Within HSE06 on r2SCAN geometries, Si3Ge (P-4m2) with Mn on 6.25% of the Ge sites (7.5×10²⁰ cm⁻³) (ordered alloy, periodic array of neutral dopants, at the undoped r2SCAN lattice, no spin-orbit coupling) (remark: not checked against measurements; unreliable, as the coarse k-mesh may polarize the carriers falsely; its carriers are neither clearly free nor bound) is found to have a CBM exchange splitting ΔE$_{ex}$ (minority − majority) of -0.105 eV.